Ni₆Cu₅Zn (space group Immm) was studied in r2SCAN, where its mean Bader basin volume (Ni) equals 11.2 Å³, its mean Bader basin volume (Cu) equals 10.9 Å³ and its mean Bader basin volume (Zn) equals 10.6 Å³.

Within r2SCAN, RbZn₄P₃ (space group P4/mmm) is found to have a mean Bader charge (Rb) of 0.81 e, a mean Bader charge (Zn) of 0.64 e and a mean Bader charge (P) of -1.13 e.